Crystal  Symmetry  Case  Functional  Remark  Result
NiMo3B3  Cmcm, orthorhombic  -  AM05  -  density of states within about 0.4 eV of the Fermi energy 0.385 states/eV per atom
Sn4LiNaAs4  P-1, triclinic  -  r2SCAN  -  density of states within about 0.4 eV of the Fermi energy 0.234 states/eV per atom
NbW3S3Se4Te  Cm  -  LDA  -  density of states within about 0.4 eV of the Fermi energy 0.351 states/eV per atom; W4S3Se4Te–Nb4S3Se4Te mixing energy (Cm endmembers as reference) 1.404 meV atom⁻¹
Al3In3P3Sb2As  Pmm2, orthorhombic  -  LDA  -  density of states within about 0.4 eV of the Fermi energy 0.049 states/eV per atom
Sn2Si3C2Ge3  Cm, monoclinic  -  PBEsol  -  density of states within about 0.4 eV of the Fermi energy 0.188 states/eV per atom
NiCoGeSi3  R3m, rhombohedral  -  PBE  -  density of states within about 0.4 eV of the Fermi energy 0.244 states/eV per atom
palladium  -  Fe on a lattice site, substituted fraction x = 1/27  LDA  doubtful  density of states within about 0.4 eV of the Fermi energy 1.680 states/eV per atom
B1 titanium(IV) carbide  -  neutral vacant C site, 32 atoms/cell  LDA  -  density of states within about 0.4 eV of the Fermi energy 0.235 states/eV per atom
Al3Cu2Ir  C2/m, monoclinic  Zn-on-Al substitution (14-fold site), substituted fraction x = 1/12  PBEsol  -  density of states within about 0.4 eV of the Fermi energy 0.240 states/eV per atom
V3NbO8  Cmmm, orthorhombic  neutral vacant O site (site 2 of 3), 24 atoms/cell  r2SCAN+rVV10  -  density of states within about 0.4 eV of the Fermi energy 0.296 states/eV per atom; spin polarisation in the vicinity of the Fermi level 98.53 %; total magnetization of the cell 10 μ_B; largest on-site spin moment 1.356 μ_B
MoTiC  P3m1, trigonal  -  PBEsol  -  density of states within about 0.4 eV of the Fermi energy 0.613 states/eV per atom
SrAg2Si2  I4/mmm  Sn substituting for Si, 1 in 10  r2SCAN  -  density of states within about 0.4 eV of the Fermi energy 0.303 states/eV per atom
Si2CGe  P3m1, trigonal  neutral Ge on the C site, 36 atoms/cell  GFN1-xTB (tight binding)  -  density of states within about 0.4 eV of the Fermi energy 0.104 states/eV per atom
AlGaTi2  Pmmm, orthorhombic  neutral Al on the Ti site, 32 atoms/cell  PBE  -  density of states within about 0.4 eV of the Fermi energy 0.760 states/eV per atom
AlGaNAs  P3m1, trigonal  biaxially strained by -1% in the ordered crystal's own (0001) plane  PBE  -  density of states within about 0.4 eV of the Fermi energy 0.147 states/eV per atom
fcc indium metal  -  -  r2SCAN  -  density of states within about 0.4 eV of the Fermi energy 0.477 states/eV per atom